First-principles data

r2SCAN+rVV10//rev-vdW-DF2 predicts that the reaction I2* → 2 I* on N-terminated ε-TaN(10-11) (remark: the same calculation in rev-vdW-DF2 missed its lab check; no saddle, as the path falls straight to the products; a reactant or product has no intact minimum) has a maximum energy along the proposed reaction path, relative to the gas-phase reactant of -2.86 eV.
RPBE on rescaled rev-vdW-DF2 geometries predicts that substitutional Pt at a top-layer Ru site of Al/Ru-terminated RuAl(110) (remark: the same calculation in rev-vdW-DF2 missed its lab check on pure metals) has a formation energy of substitutional Pt on the Ru site (referenced to the elemental solids) of -1.65 eV and an E_seg (vs. equivalent site 4.2 Å deep, negative when this site is preferred) of -0.37 eV.
ωB97M-V//ωB97X-D3(BJ) predicts that gaseous C4H4N (SMILES C1=C[N]C=C1) (remark: not checked against measurements) has an EA_ad of 2.09 eV.
RPBE gives O diffusion along the bcc Mo Σ5[001](210) STGB (remark: the same calculation in r2SCAN missed its lab check; the saddle lies below the minimum in this method, so it's no true barrier) an activation energy difference relative to bulk diffusion, along the easiest direction of 0.83 eV and a minimum Q_gb plus segregation energy, relative to lattice diffusion of -1.69 eV.
scalar-relativistic MP2 predicts that an isolated neutral He–In atom pair (ΔE = E_pair − ΣE_atom, lowest electronic state identified) (remark: not checked against measurements) has an interaction potential at an internuclear distance of 1.3 Å of 6.825 eV, an interaction potential at an internuclear distance of 1.4 Å of 4.725 eV, an interaction potential at an internuclear distance of 1.5 Å of 3.329 eV, an interaction potential at an internuclear distance of 1.6 Å of 2.382 eV, an interaction potential at an internuclear distance of 1.8 Å of 1.259 eV and an interaction potential at an internuclear distance of 2 Å of 0.676 eV.
ωB97M-V//ωB97X-D3(BJ) gives the gas-phase dissociation MoO2Et⁻ (rearranged) → MoO2 + C2H5⁻ (remark: not checked against measurements) a 0 K dissociation energy of 6.07 eV.
r2SCAN ΔSCF predicts that S on O's site in monoclinic ZrO2 [P21/c] (charge 0, on the O site with 3 Zr at 2.05 to 2.16 Å, atom: O with 4 Zr at 2.10 to 2.27 Å, 4.3 Å from the defect) (remark: such values missed their lab check) has an O 1s BE shift referenced to the same crystallographic site in the pristine host of 0.27 eV, an O 1s core-level binding energy shift relative to the average over O sites in the perfect crystal of 0.49 eV, an initial-state term of ΔE_B(O 1s) (defective minus perfect crystal, same site) of 0.24 eV and a final-state term of the O 1s CLS (referenced to the equivalent site in the defect-free bulk) of 0.03 eV.
HSE06 predicts that monoclinic HfO₂, space group P21/c, with Ti substituted on 12.5% of the cation sublattice (zero pressure, one Hf₂₈Ti₄O₆₄ SQS) (remark: not checked against measurements) has a theoretical band gap E_g (counting any defect levels) of 4.65 eV.
r2SCAN+rVV10 gives a short-circuited SrRuO₃/PbTiO₃/SrRuO₃ (001) capacitor with a tetragonal P4mm film and RuO₂-terminated electrodes (17 cation planes thick, ending in PbO, cubic perovskite SrRuO3 strained to fit the film, abrupt single-domain model, planes counted from the interface that the polarization points away from) (remark: not checked against measurements) a cation–anion polar displacement along the film normal in cation plane 13 of 0.32 Å, a cation–anion polar displacement along the film normal in cation plane 14 of 0.26 Å, a cation–anion polar displacement along the film normal in cation plane 15 of 0.32 Å, a cation–anion polar displacement along the film normal in cation plane 16 of 0.25 Å and a cation–anion polar displacement along the film normal in cation plane 17 of 0.32 Å.
RPBE//rev-vdW-DF2 predicts that the reaction 3 MoF6(g) + 7 SiH3CH3(g) → Mo3Si(s) + 6 SiF3CH3(g) + 10 H2(g) + CH4(g) (remark: this method missed its lab check, putting depositions too far uphill) has a reaction energy (electronic) of -20.34 eV, a Gibbs reaction energy at 200 °C, all gases at 1 bar each of -24.03 eV, a Gibbs reaction energy at 300 °C, all gases at 1 bar each of -24.75 eV and a Gibbs reaction energy at 400 °C, all gases at 1 bar each of -25.48 eV.
ωB97M-V//r2SCAN+rVV10 predicts that the reaction Al* + pyridine(g) → Al(py)* (py = pyridine) at a top Al atom (originally bonded to 5 F) on (112̄0)-oriented α-AlF₃ (A = 1.39 nm² per surface cell) (remark: not checked against measurements) has a reaction energy of ligand uptake of -2.05 eV.
r2SCAN+rVV10 gives a double tellurium vacancy on adjacent sites of one atomic plane in suspended monolayer 2H-WTe₂ (remark: such values missed their lab check) a (-/2-) thermodynamic transition level above the valence band edge of 1.22 eV, a (-/2-) thermodynamic transition level below the conduction band edge of -0.05 eV and a defect level ε(-1/-2) with respect to the vacuum level of -3.65 eV.
transition-state theory on optB88-vdW//r2SCAN+rVV10 (no better than guessing on published processes) predicts that the initial uptake of RuO4 after the inhibitor butyl(dimethylamino)dimethylsilane (100 Pa; a layer with a one-molecule gap in each cell wherever it stays) on clean Ru(0001) compared with amorphous SiO₂ with an OH density of 4.1 nm⁻² (precursor gas at 10 Pa) (remark: r2SCAN+rVV10 missed its lab check on sticking probabilities; first steps on ideal surfaces, not a film's selectivity; one patch of a glass that a learned potential made; the limits are for a further step that takes 1 s or no time; the slab has a lower form; this approach missed its lab check on selectivity; uptake on Ru(0001) may be too high; uptake on SiO2 may be too high) has a lower bound on the base-10 logarithm of the uptake rate on Ru(0001) relative to SiO₂ at 350 °C of 7.7 and a log10(uptake rate on Ru(0001) / uptake rate on SiO₂) at 350 °C, upper limit of 9.6.
RPBE-D3//r2SCAN+rVV10 gives SiMe2(NMe2)2 adsorbed on bare rutile SnO2(110) (undissociated, 0.78 molecules/nm²) (remark: not checked against measurements; depends on the slab's thickness; at best metastable, as a reacted form is lower in r2SCAN+rVV10) an E_ad (negative values indicate attraction to the surface) of -1.59 eV.
r2SCAN+rVV10 gives the etch step *Hf + *OH + HF(g) + H2O(g) → *Hf-F + H2O(g) + H2O(g) (HF turning OH into H2O, with H2O as the proton's relay) on hydroxylated monoclinic-phase HfO₂(1̄11) with a terminal OH density of 2.3 nm⁻², a bridging OH density of 2.3 nm⁻² and 2.3 H₂O per nm² (A = 1.31 nm² per surface cell) (remark: not checked against measurements; a better way to the gas may need less; no saddle was found; the barrier from the intact adsorbed state is unknown) an overall barrier height with desorption, max(E_j − E_i) for state j after state i of 1.96 eV.
r2SCAN on r2SCAN+rVV10 geometries gives the reaction Si-O + H2 → Si-H + H-O of one molecule with one Si-O bond in hydrogen-free a-SiOC containing 9 at.% carbon (Si₄₂C₁₀O₆₄ cell) (for one representative 1.61 Å Si–O bond, attacked Si coordinated by 4 O, leaving O by 2 Si, Si–O–Si angle 129°) (remark: barely checked against measurements; the glass is a bond-switching model; probably about 0.2 eV too low, to judge by coupled cluster on molecules; the attacked bond doesn't fully break) a ΔE‡ (relative to the separated gas molecule and glass) of 2.70 eV and a barrier height from the molecule's lowest-energy configuration adjacent to the bond of 2.30 eV.
RPBE//rev-vdW-DF2 predicts that Ta₅P₃ [#62] (remark: not checked against measurements) has a free energy of formation from the elements (solid Ta + black phosphorus) at 200 °C, harmonic approximation of -0.729 eV per atom, a free energy of formation from the elements (solid Ta + black phosphorus) at 300 °C, harmonic approximation of -0.724 eV per atom and a free energy of formation from the elements (solid Ta + black phosphorus) at 400 °C, harmonic approximation of -0.719 eV per atom.
optB88-vdW//r2SCAN+rVV10 predicts that the reaction [C2H3O2]* + MoOF4 → F* + [C2H3O2]MoOF3 at a full inhibitor layer of acetic acid (bound by AcOH + OH* → C2H3O2* + H2O; 3.4 per nm²), less one molecule per cell, on amorphous SiO2 with 4.1 OH per nm² (1.45 nm² cell) (remark: not checked against measurements; one patch of a glass that a learned potential made; the slab has a lower form) has a final-state energy with products adsorbed, relative to reactants at infinite separation of -1.13 eV and an overall reaction energy, separated reactants to separated products of -0.10 eV.
PBEsol on HSE06 geometries predicts that the carbon–vacancy complex (C_Si–V_Si) in zinc blende SiGe (an ordered alloy, charge -1, spin 1/2, about Cs symmetry, nucleus: Ge with 3 Si at 2.41 to 2.44 Å, with the most spin, mean of 2 alike) (remark: the ground state is unsure; may be spin-contaminated; the isotropic part lacks core polarization) has an a_iso(⁷³Ge) of -107 MHz and a b(⁷³Ge) (hyperfine tensor with A∥ = a + 2b) of -7.69 MHz.
r2SCAN-D4/SMD//B3LYP-D4 predicts that the aqueous cleavage of the Si-N bond of Si(NHSiH3)3-NH2 (a cluster model of silicon nitride) by water (helped by NH4⁺) (3 further explicit waters, etchant at 1 mol/L, associative path) (remark: this method missed its lab check; the vibrations don't confirm a saddle; ωB97M-V's Si-N barriers are far below those from measured etch rates) has an activation free energy at 25 °C (largest rise from the reactants or any earlier minimum) of 54.7 kJ/mol and a log10(k_Eyring/s⁻¹) per bond at 25 °C with 1 mol/L etchant of 3.2.
transition-state theory on rev-vdW-DF2//r2SCAN+rVV10 gives butanethiol adsorbed on hydroxylated wurtzite ZnO(0001), with 5.6 bridging OH per nm² (1.08 nm² cell) (remark: not checked against measurements; includes a rearrangement of the surface; the polar slab has an unscreened field) a k_B T² d ln k_des/dT for molecular desorption at 250 °C of 0.54 eV, a log10 of the molecular desorption rate constant in s⁻¹ at 150 °C of 10.8, a log10 of the molecular desorption rate constant in s⁻¹ at 250 °C of 12.1 and a log10 of the molecular desorption rate constant in s⁻¹ at 350 °C of 12.9.
ωB97X-D3(BJ) predicts that gaseous TaS2 (name: tantalum disulfide) has a charge on the Ta atom from Hirshfeld population analysis (HPA) of 0.56 e, a Hirshfeld charge q(S) per atom of -0.28 e, a spin population (Hirshfeld) of the tantalum atom of 1.03 and a Hirshfeld N_α − N_β for each S atom of -0.02.
harmonic transition-state theory on rev-vdW-DF2 predicts that the reaction MoF3* → MoF2* + F* on Si-terminated tetragonal MoSi2(112) (remark: this method missed its lab check on barriers; the surface itself rearranges; further bonds break past the saddle) has a log10 of the reverse reaction rate per site in s⁻¹ at unit coverages and 300 °C of 9.0.
rev-vdW-DF2//r2SCAN+rVV10 predicts that acetic acid adsorbed on amorphous Al2O3 with 7.2 OH per nm² (undissociated, 0.90 molecules/nm²) (remark: not checked against measurements; one small patch, and a learned potential made the glass; the surface is metastable, as it has a lower form) has an E_ad (negative values indicate attraction to the surface) of -1.28 eV.
LC-ωPBE-D3(BJ)/SMD//B3LYP-D4 with no outer waters gives the aqueous conversion of [Hg(C2H7NO)(H2O)3]²⁺ (roughly trigonal bipyramidal, singlet, ligand bound by 1 alcohol OH and 1 amine N, protonated at coordinated alcohol O) to [Hg(C2H7NO)(H2O)4]²⁺ (square pyramidal, singlet, ligand bound by 1 amine N, protonated at alcohol O) (balanced by liquid water; ligand, in any protonation state: ethanolamine) (remark: not checked against measurements) a standard-state Gibbs free energy change (25 °C) of 14.8 kJ/mol.
r²SCAN gives the 11 non-hydroxyl O atoms (those within 4 Å of the defect) at interstitial H (charge -1; as a hydroxyl; nearest metals Zn at 2.4 Å, Zn at 2.5 Å, Zn at 2.8 Å, In at 2.9 Å and Ga at 2.9 Å) in amorphous oxide with a metal composition of In:Ga:Zn = 1:3:2 (remark: not checked against measurements; a learned potential made the glass; metals trap two of the electrons, and in HSE06 such forms are almost never as stable as charge +1; without the cell's charged background, about 0.2 eV higher per unit of positive charge) an average defect-induced change in the initial-state O 1s binding energy of the same atoms of -0.15 eV.
HSE06 on r2SCAN geometries gives a Zn atom (bonded to 4 O; 2.88 Å from the defect) at interstitial H (charge +1; as a hydroxyl; nearest metals Ga at 2.4 Å, In at 2.7 Å, Ga at 2.8 Å, Zn at 2.9 Å and Ga at 2.9 Å) in InGaZnO₄ (amorphous, low density, 5.53 g/cm³) (remark: such values missed their lab check; a learned potential made the glass) a C_Q(⁶⁷Zn) of -12.1 MHz.
r2SCAN+rVV10 gives a C atom (bonded to 3 F and C; C-F 1.32 to 1.41 Å, C-C 1.52 Å) of intact adsorbed hexafluoroacetylacetone (enol) on TiSi₂(001) (Strukturbericht C54, clean surface) (adsorbed at a surface density of 0.64 × 10¹⁴ per cm²) (remark: the thin slab distorts; the surface is metastable, as it has a lower form) a vertical distance above the highest heavy atom of the adsorbate-free surface of 2.9 Å.
HSE06 predicts that a tantalum interstitial defect (Taᵢ) in beta-Si₃N₄ (charge 0, spin 1/2, about S6 symmetry, nucleus: Ta with 6 N at 2.44 Å and 6 Si at 2.76 Å, part of the defect and with the most spin) has a site spin magnetisation (Voronoi-cell integration) of 0.764 electrons, a s-projected spin magnetization within the atom's PAW sphere of 0.455 electrons, a p-orbital spin population in the atom's PAW sphere of -0.003 electrons and a N_d↑ − N_d↓ in the atom's PAW sphere of 0.493 electrons.
HSE06//r2SCAN+rVV10 gives the reaction O(surface) + F2(g) → 2 F(surface) + 1/2 O2(g) on initially bare MgO(100), after replacing 11.4 O per nm² by 2 F each (1.41 nm² cell) (remark: not checked against measurements; a rebuilt layer, which a real surface needn't reach; the slab may be too thin) an average reaction energy from zero to this coverage of -5.25 eV.
PBEsol gives Ti at the Rh/TiN coincidence phase boundary with (111) planes facing each other and N-terminated TiN (1.00 nm² of interface per solute atom, surface cell ratio 16:13, relative rotation 13.9°, residual TiN strain -0.4% / -0.4%) (remark: the same calculation in r2SCAN missed its lab check; an idealized interface, with no sites tried inside the TiN) a Rice-Wang change in cleavage work per impurity atom (negative when embrittling), impurity left on the TiN side of the cleaved interface of -0.56 eV.
transition-state theory on optB88-vdW//r2SCAN+rVV10 predicts that the reaction HfCp(NMe2)3 → C11H22HfN3* + H* (by C-H scission; HfCp(NMe2)3 = (cyclopentadienyl)tris(dimethylamido)hafnium) at a full inhibitor layer of ethanethiol (bound by EtSH → C2H5S* + ½ H2; 6.1 per nm²) on bare W(110) (1.48 nm² cell, gas at 10 Pa) (remark: not checked against measurements; a product has no bond to the surface, and might desorb; an unconfirmed saddle; with estimated vibrations) has a log10 of the site-normalised net rate (s⁻¹) at 150 °C, parallel reactions not considered of -33.9, a log10 of the site-normalised net rate (s⁻¹) at 250 °C, parallel reactions not considered of -28.8 and a log10 of the site-normalised net rate (s⁻¹) at 350 °C, parallel reactions not considered of -25.3.